According to r2SCAN, AlGaBP3 (Cm) has a theoretical Eg (direct) of 1.480 eV.

According to HSE06, Ca2Ti2O5 (calcium titanium oxide) (P4/mmm) (remark: without LO-TO splitting) has a highest phonon wavenumber at q = 0 (without LO–TO splitting) of 560 cm-1.